According to r²SCAN, a neutral missing oxygen atom (V_{O}) in double perovskite OsZnBa2O6 (O-rich growth conditions) has a defect formation energy of 3.16 eV.

According to r²SCAN, a (110)-oriented surface of Al2Co3Fe [P4/mmm] has a surface energy per unit area of 2.36 J m⁻².

According to r²SCAN, a (10-10)-oriented surface of barium gallate [P6_3] has a surface energy per unit area of 1.36 J m⁻².

According to the study of adsorption in HSE06 (starting from r²SCAN's structures), a (10-14)-oriented surface of Cd4KAs3 [R-3m] (remark: at this coverage) has an adsorption energy E_ads of H at the HSE06 level of 0.59 eV and a HSE06 adsorption energy of H relative to that of CO of 0.65 eV.

At the G0W0@r²SCAN level, MgSeO4 [Cmcm] (start: r²SCAN) shows a minimum direct band gap E_g (G0W0 on r2SCAN) of 7.16 eV and an energy difference between the lowest direct and fundamental quasiparticle gaps (G₀W₀, r²SCAN starting point) of 0.10 eV.

According to r²SCAN+U, Cu23MgO24 [P-1] has a calculated E_gap of 1.53 eV.

According to r²SCAN+rVV10, BiP5 [P21/m] has a modulus of elasticity in shear of 33 GPa and a modulus of elasticity of 82 GPa.

At the a learned potential, Reuss's bound at 300 K, on a structure that the potential relaxed and DFT didn't level, Pt3MoSi4 [Pnma] shows a MLFF Reuss bound on the bulk modulus at T = 300 K of 204.6 GPa.

According to GGA-PBEsol, Zr5ScN6 [C2/m] has a ΔH_f of -1.98 eV per atom.

At the r²SCAN level, a (110)-oriented surface of BeZnSi2N4 [I-4] shows a surface energy per unit area of 2.43 J m⁻².

According to r²SCAN, CuNa2P [Cmcm] has a ρ of 3.01 g cm⁻³, an energy relative to the most stable decomposition products of -37 meV per atom and a cohesive energy per atom of 2.83 eV per atom.

At the r²SCAN level, Ti4SiN2 [Cmcm] shows an atomic volume of 12.1 Å3/atom.

According to optB86b-vdW, Nb2Te [P4/nmm] has an atomic volume of 21.4 Å3/atom.

At the r²SCAN level, Pd3Rh3Zr2 [Pmmm] shows a ρ of 10.78 g cm⁻³, an energy relative to the most stable decomposition products of 41 meV per atom, a cohesive energy per atom of 5.74 eV per atom and a density of states at the Fermi level of 0.77 per eV per atom.

At the GGA-PBEsol level, MoCr47C48 [P-62m] shows a ρ of 6.66 g cm⁻³, an energy relative to the most stable decomposition products of 48 meV per atom and a density of states at the Fermi level of 0.31 per eV per atom.

At the r²SCAN level, L12 scandium trialuminide shows an elongation of the Wulff shape of 1, a flatness of the minimum-surface-energy crystal shape of 1, a percentage area of the main crystallographic form in the equilibrium habit of 55 %, a weighted surface energy γ̄ (Wulff shape) of 1.413 J m⁻², a formation energy at a particle size of 5 nm of -0.288 eV per atom and a degree of sphericity of the equilibrium crystal habit of 0.94.